B-Nb2O5 (C2/c, No. 15), gallium atom occupying a niobium lattice site (Ga(Nb)) by DD-RSH-CAM -> d_min(Ga–O), q = 0 1.84 Å, magnitude of the Ga displacement from its lattice site for defect charge 0 0.24 Å, d_min(Ga–O), q = -1 1.94 Å, magnitude of the Ga displacement from its lattice site for defect charge -1 0.20 Å, d_min(Ga–O), q = -2 1.89 Å, magnitude of the Ga displacement from its lattice site for defect charge -2 0.12 Å
rutile TiO2, gallium atom occupying a titanium lattice site (Ga(Ti)) by DD-RSH-CAM -> d_min(Ga–O), q = +1 1.86 Å, magnitude of the Ga displacement from its lattice site for defect charge +1 0.29 Å, d_min(Ga–O), q = 0 1.92 Å, magnitude of the Ga displacement from its lattice site for defect charge 0 0.09 Å, d_min(Ga–O), q = -1 1.97 Å, magnitude of the Ga displacement from its lattice site for defect charge -1 0.00 Å